PBEsol on HSE06 geometries run on sapphire (alumina), (H_i–Hf_Al) defect complex, charge +1, spin 1/2, about C1 symmetry, nucleus: H with 2 O at 1.78 to 2.03 Å, 1 Hf at 1.92 Å and 1 Al at 1.93 Å, part of the defect and with the most spin (remark: this charge is never the stable one) finished: isotropic ¹H HFCC a_iso = 1035 MHz, ¹H anisotropic hyperfine constant b (A∥ = a + 2b) = 12.5 MHz, Voronoi spin population of the atom = 0.523 electrons
r²SCAN+rVV10 run on β-Si3N4(10-10) with 4.5 NH2 and 4.5 NH per nm², after adsorbing 3.0 HCl per nm², 1.32 nm² cell finished: mean QTAIM (Bader) atomic charge of added H bonded to 1 N = 0.47 e, average H–N distance for added H with 1 bonded N neighbours = 1.038 Å
r²SCAN+rVV10//rev-vdW-DF2 run on surface decomposition of CH3O* to CH3* + O* on the Al termination of NiAl(100) (remark: not checked against measurements) finished: reaction energy for separately adsorbed reactants and products = -1.27 eV
RPBE//rev-vdW-DF2 run on SiCl4 adsorbed on Si-terminated CoSi2(111) with 3.4 EtCp groups per nm² adsorbed beforehand, periodic surface cell of 1.49 square nanometres (remark: the same calculation in rev-vdW-DF2 missed its lab check on clean surfaces; the layer has a lower arrangement that the search missed) finished: surface binding energy of the adsorbate, Eb (negative if bound) = 0.25 eV